Simulation summary

## free-standing ZrO2 slab (parent phase: polar orthorhombic Pca21, orientation: (111), cation layers: 5), polar axis c, with 1 × (O²⁻ added on the positive face and O²⁻ taken off on the negative face) per 46 Å² cell
one-shot HSE06 on r2SCAN+rVV10 orbitals and geometries results
remark: not checked against measurements; includes the effect of the field from its faces' net charge
slab energy in excess of the bulk crystal divided by the total area of both surfaces: 1.290 J/m2
total energy relative to the bulk m-phase (P21/c): 430.7 meV per cation
surface charge-pair formation energy E_f with respect to the clean film (per pair, negative when favoured): 0.253 eV

## a free-standing (111) film of 5 cation layers cut from polar orthorhombic (Pca21) Hf0.5Zr0.5O2, polar axis c, Hf and Zr in alternate planes, with 1 × (O²⁻ added on the positive face and O²⁻ taken off on the negative face) per 45 Å² cell
r2SCAN+rVV10 results
remark: not checked against measurements; includes the effect of the field from its faces' net charge; it may have no barrier to the lower form; only metastable
slab energy in excess of the bulk crystal divided by the total area of both surfaces: 1.889 J/m2
total energy relative to the bulk m-phase (P21/c): 573.9 meV per cation
surface charge-pair formation energy E_f with respect to the clean film (per pair, negative when favoured): 1.286 eV
E − E_min (E_min: lowest energy found for this film): 66 meV per cation